Computed values

PET-OMat-S (machine-learned potential) predicts that Ti2MnIr [P4/mmm] has a lowest zone-centre optic mode frequency (negative when imaginary) of 162.4 cm⁻¹. SevenNet-0 (machine-learned potential) gives Mn3CoCu2Al6 [P4/mmm] a lowest zone-centre optic mode frequency (negative when imaginary) of 62.19 cm⁻¹. PET-OMat-S (machine-learned potential) gives NaInS2 [#166] a lowest zone-centre optic mode frequency (negative when imaginary) of 113.9 cm⁻¹. PBEsol gives Mg7ZnSe8 [#65] a lowest zone-centre optic mode frequency (negative when imaginary) of 58.83 cm⁻¹. PET-OMAD-S (machine-learned potential) gives In3GaSb2P2 [#35] (pressure: 3 GPa) a lowest zone-centre optic mode frequency (negative when imaginary) of 20.50 cm⁻¹. MACE-MPA-0 (machine-learned potential) gives Mn2Fe2N [#51] a lowest zone-centre optic mode frequency (negative when imaginary) of 58.44 cm⁻¹. PBEsol gives BaAl4 [#139] a lowest zone-centre optic mode frequency (negative when imaginary) of 78.32 cm⁻¹. PBE predicts that KZnP [#194] ((0001) in-plane biaxial strain of +2%) has a lowest zone-centre optic mode frequency (negative when imaginary) of 55.35 cm⁻¹. PET-OMAD-S+D3(BJ) (machine-learned potential) predicts that Sb4STe5 [#6] has a lowest zone-centre optic mode frequency (negative when imaginary) of 46.82 cm⁻¹. GFN1-xTB (tight binding) gives GeSi2 [#164] ((0001) in-plane biaxial strain of -2%) a lowest zone-centre optic mode frequency (negative when imaginary) of 58.57 cm⁻¹. revPBE predicts that CdHgSSe [#160] has a lowest zone-centre optic mode frequency (negative when imaginary) of 30.17 cm⁻¹. PBE gives Ge [P43212] a lowest zone-centre optic mode frequency (negative when imaginary) of 48.82 cm⁻¹. PBE gives BaSrTiSnO6 [Pmmm] (at 2.5 GPa) a lowest zone-centre optic mode frequency (negative when imaginary) of -238.8 cm⁻¹. PBEsol gives CaZnTe2 [R-3m] a lowest zone-centre optic mode frequency (negative when imaginary) of 65.72 cm⁻¹. PET-OMat-S (machine-learned potential) gives hexagonal BaTiO3 [#194] a lowest zone-centre optic mode frequency (negative when imaginary) of -175.8 cm⁻¹. r2SCAN predicts that Al2NbSbO8 [#8] has a lowest zone-centre optic mode frequency (negative when imaginary) of 120.7 cm⁻¹, a mean electronic dielectric constant ε_∞ of 3.663 and a directionally averaged long-wavelength refractive index of 1.914. AM05 gives Ge2SeTe [#123] (pressure: 2 GPa) a lowest zone-centre optic mode frequency (negative when imaginary) of -95.50 cm⁻¹. SCAN gives an isolated sheet of GaTe a lowest zone-centre optic mode frequency (negative when imaginary) of 43.32 cm⁻¹. SevenNet-l3i5 (machine-learned potential) gives Ge2ZnO3 [#12] (remark: doubtful: it relaxed to a cell whose proportions differ from the given one's by over 8%) a lowest zone-centre optic mode frequency (negative when imaginary) of -126.3 cm⁻¹. r2SCAN+D3(BJ) gives Hg2ZnSTe2 [#156] a lowest zone-centre optic mode frequency (negative when imaginary) of 11.73 cm⁻¹. MACE-MPA-0 (machine-learned potential) gives Pb2SSe [P4/mmm] (+1% uniaxial strain along [001]) a lowest zone-centre optic mode frequency (negative when imaginary) of -54.83 cm⁻¹. LDA gives Zn2SSe [#156] a lowest zone-centre optic mode frequency (negative when imaginary) of 59.95 cm⁻¹. PBEsol+D3(BJ) gives MgCdPI [P3m1] (-0.5% biaxial strain in the (0001) plane) a lowest zone-centre optic mode frequency (negative when imaginary) of 33.70 cm⁻¹. MACE-MPA-0 (machine-learned potential) predicts that an isolated sheet of HfZrSn2Se8 (uniaxially strained in-plane by +1.2%, normal to a shortest lattice vector) has a lowest zone-centre optic mode frequency (negative when imaginary) of 34.49 cm⁻¹.